HSE03 run on SrRhO6At in P312, (11-20) surface, 5.4 Å slab finished: electron affinity χ = 4.07 eV